DFT results

compound  symmetry  case  functional  remark  result
Gd2S3-type Sc2O3  Pnma  (100) surface  DFT (r2SCAN)  -  surface formation energy 0.80 J/m²
GeAsSe  Pnna, orthorhombic  -  r2SCAN+rVV10  -  modulus of rigidity 17 GPa; Young's modulus 43 GPa
Mg3NiO4  Pm-3m  -  r2SCAN+U  -  modulus of rigidity 129 GPa; Young's modulus 310 GPa
SrCeH₄  P4/mmm, tetragonal  -  DFT-PBEsol  -  modulus of rigidity 30 GPa; Young's modulus 75 GPa
CuZn2GaTe4  I-42m  -  AFQMC on the volume (with the RPA's size correction)  -  B_AFQMC 53.8 GPa; volume from auxiliary-field quantum Monte Carlo 27.70 Å^3/atom; volume correction ΔV/V from AFQMC -0.8 %
FeVTe3  P21/m  -  r2SCAN+rVV10  -  compression modulus 27 GPa
MgZn2-type HfAl₂  -  -  DFT (r2SCAN)  -  formation energy from the elements -0.52 eV/atom
α-dicobalt silicide  -  double counting: fixed, bands: pbesol, kelvin: 600  PBEsol+DMFT at 600 K with a fixed double counting  -  spectral weight on magnetic ions normalised to the total at the poorer edge of the DMFT energy gap, assigned 0 if there is no gap or a broad band sets it 0.00 %
tantalum monoarsenide  I4₁md, tetragonal  (110) surface  DFT (r2SCAN)  -  surface formation energy 2.05 J/m²
NaHfSe₂  R-3m, rhombohedral  -  DFT (r2SCAN)  -  magnetic moment 0.00 μB/atom
LaRhSb  Pnma, orthorhombic  -  DFT (r2SCAN)  -  crystallographic density Dx 8.56 g cm⁻³; energy above the convex hull of competing phases -12 meV atom⁻¹; cohesive energy of the solid 5.07 eV/atom; DOS at the Fermi level 0.74 per eV per atom
TlSrF₅  C2/c, monoclinic  -  DD-r2SCANH with spin-orbit coupling  -  DD-r²SCANH direct–fundamental gap difference Eg,dir − Eg 0.08 eV
ScCu₂Si₂  I4/mmm, tetragonal  (102) surface  DFT (r2SCAN)  -  surface formation energy 1.56 J/m²
wurtzite gallium(III) nitride  P6₃mc, hexagonal  -  AMSET (on r2SCAN's bands)  -  electron mobility μn in the solar cell 1656.9 cm²/Vs; hole mobility (μh) of the cell's absorber 81.7 cm²/Vs
Gd₄CoCd  F-43m, cubic  -  DFT (r2SCAN)  -  magnetic moment 0.00 μB/atom
Cs₂SnGe₃O₉  P6₃/m, hexagonal  -  hybrid DFT (HSE06)  -  formation energy from the elements -1.80 eV/atom
Ti2PdC  P63/mmc  -  DFT (r2SCAN)  -  V/N 13.1 Å^3/atom
Co2ZrAl  Fm-3m  -  r2SCAN+DMFT at 600 K with a fixed double counting, paramagnetic  -  gap in the paramagnetic DMFT spectral function 0.0 eV; instantaneous local moment (DFT+DMFT) 1.407 μB
VMoF₆  C2/m, monoclinic  -  hybrid DFT (HSE06)  -  calculated minimum direct energy gap 2.41 eV
V2OF5  P1  -  the RPA on the spins' coupling (on r2SCAN+U's orbitals)  too small to rank the orders  energy of antiparallel relative to parallel spins in the random phase approximation -2 meV per magnetic atom
aluminium tantalate  C2/m, monoclinic  -  G0W0 from r2SCAN  -  calculated difference between the direct and fundamental G0W0 band gaps without excitonic effects 0.31 eV
L12 Mn₃Ge  Pm-3m, cubic  -  DFT (r2SCAN)  -  crystallographic density Dx 7.13 g cm⁻³; energy above the convex hull of competing phases 21 meV atom⁻¹; DOS at the Fermi level 0.54 per eV per atom
CaPt₂In₇  I4/mmm, tetragonal  (103) surface  r2SCAN+rVV10  -  surface formation energy 0.99 J/m²
AgFe2GaTe4  I-42m  (111) surface  r2SCAN+rVV10  may be polar  surface formation energy 0.52 J/m²